Sc$_{4}$ZnP$_{4}$S (R3m) / optB86b-vdW (remark: doubtful: it includes the strain energy of another functional's geometry) / formation energy per atom: -0.95 eV/atom